First-principles data

* T-phase (P42/nmc) ZrO2 (001) film with 8 layers of metal ions and vacuum on both sides, 2 adsorbed H2O per face per 26 Å² surface unit cell, indices based on a 3.6 × 3.6 × 5.2 Å unit cell: r²SCAN on r²SCAN+rVV10 geometries (remark: not checked against measurements; it may have no barrier to the lower form; only metastable) relative energy ΔE taking the bulk m-phase (P21/c) and isolated H2O at 0 K as zero 115.6 meV per cation
* a free-standing (011) film of 8 cation layers cut from monoclinic (P21/c) Hf0.5Zr0.5O2, Hf and Zr in alternate planes, with 5 H2O taken up on each face per 38 Å² cell: one-shot HSE06 on r²SCAN+rVV10 orbitals and geometries (remark: not checked against measurements) relative energy ΔE taking the bulk m-phase (P21/c) and isolated H2O at 0 K as zero -172.9 meV per cation